{"formula": "cubic O8SnSr6", "sg": "Fm-3m", "xc": "HSE", "highest vibration at Γ, without the longitudinal shift, in HSE06 [cm⁻¹]": 519, "strength of the strongest infrared line in HSE06 [km/mol per formula unit]": 3951, "strength per volume of all the infrared lines in HSE06 [km/mol per Å³]": 34.58, "share of the strongest infrared line in the strength of all, in HSE06 [%]": 44, "frequency of the strongest infrared line in HSE06 [cm⁻¹]": 274}
{"formula": "hexagonal AsCHfTa", "sg": "P-6m2", "xc": "GGA-PBEsol", "density [g/cm³]": 12.73, "energy above competing phases [meV/atom]": 13, "states at Fermi level [per eV per atom]": 0.166}